Simulation summary

transition-state theory on HSE06-D3(BJ)//r²SCAN+rVV10 predicts that the reaction Ga(CH3)2* + H* → GaCH3* + CH4(g) (elimination from an adsorbed fragment; the group's CH3 leaves with the other site's H, and its Ga atom bonds to that site) at neighbouring atoms of two dimers in one row (Si-Ga(CH3)2 and Si-H) on otherwise H-passivated Si(001)-(2 × 1) surface (lateral cell size 2.36 nm²) (remark: not checked against measurements) has a log₁₀(k/s⁻¹) for barrier crossing at 400 °C of -1.8, a log₁₀(k/s⁻¹) for barrier crossing at 600 °C of 1.4, a log₁₀(k/s⁻¹) for barrier crossing at 800 °C of 3.5 and a log₁₀(k/s⁻¹) for barrier crossing at 1000 °C of 4.9.
transition-state theory on r²SCAN+rVV10 gives the reaction OMe* + H* → MeOH (ligand's removal by adsorbed hydrogen; following MeOH → OMe* + H*) on clean Pt(111) (lateral cell area of 1.07 nm²) (remark: not checked against measurements; its electronic state is in doubt) a log10 of the rate constant in s⁻¹ at 100 °C of 8.1, a log10 of the rate constant in s⁻¹ at 200 °C of 9.1, a log10 of the rate constant in s⁻¹ at 300 °C of 9.7 and a log10 of the rate constant in s⁻¹ at 400 °C of 10.2.
transition-state theory on rev-vdW-DF2//r²SCAN+rVV10 gives the reaction O-TaCl4* + AlEt3 → O-TaEtCl3* + AlEt2Cl (ligand swap with a co-reactant; following O-H* + TaCl5 → O-TaCl4* + HCl; the grafted Ta is bonded to one O and one OH of the surface) on hydroxylated α-cristobalite SiO2(101) with 4.9 single silanols per nm² (lateral cell area of 1.63 nm²) (remark: not checked against measurements; a lower path may exist; the products lie above the transition state) a base-10 logarithm of the rate constant (s⁻¹) at 100 °C, with the adsorbed state as the initial state of 7.4, a base-10 logarithm of the rate constant (s⁻¹) at 200 °C, with the adsorbed state as the initial state of 8.4, a base-10 logarithm of the rate constant (s⁻¹) at 300 °C, with the adsorbed state as the initial state of 9.1 and a base-10 logarithm of the rate constant (s⁻¹) at 400 °C, with the adsorbed state as the initial state of 9.6.
transition-state theory on r²SCAN+rVV10 gives the reaction Fe(CO)5 → Fe(CO)4* + CO (neutral ligand's displacement) on β-Si3N4(0001) with mixed NH2 (6.0 per nm²) and NH (6.0 per nm²) termination (lateral cell area of 1.50 nm²) (remark: not checked against measurements) a base-10 logarithm of the rate constant (s⁻¹) at 300 °C, with the adsorbed state as the initial state of -0.4 and a base-10 logarithm of the rate constant (s⁻¹) at 400 °C, with the adsorbed state as the initial state of 1.6.